According to PET-OMAD-S (machine-learned potential), copper diselenide in Pa-3, cubic has a Hill shear modulus of 23.07 GPa, a Hill Young's modulus EH of 62.89 GPa, an elastic stiffness constant C11 of 98.95 GPa, an elastic stiffness constant C12 of 65.51 GPa, an elastic stiffness constant C44 of 28.61 GPa and a Poisson's ratio (Hill) of 0.363.